Simulation summary

HSEsol+SOC predicts that the (010) surface of Ba2CaIn2Sb4 (C2/m) (5.1 Å film) has a calculated Eg of 0.3 eV. r2SCAN gives the (100) surface of HfPt2 (I4/mmm) (8.6 Å film) a specific surface energy of 2.2 J m⁻².